Simulation summary

When Pd₃TeSe₅ in R3 is calculated with MACE-MPA-0 (machine-learned potential) (remark: without LO-TO splitting), the maximum zone-center phonon frequency (no LO-TO splitting) is 186 1/cm.